Calculated properties

orthorhombic KNa4I5 [Immm, No. 71] by PET-OMat-S (machine-learned potential) (remark: without LO-TO splitting) => top zone-centre optical mode 145 cm⁻¹
monoclinic CoCa3C4 [C2/m, No. 12], (100) biaxial strain, ε = +1% by r2SCAN (remark: without LO-TO splitting) => top zone-centre optical mode 1642 cm⁻¹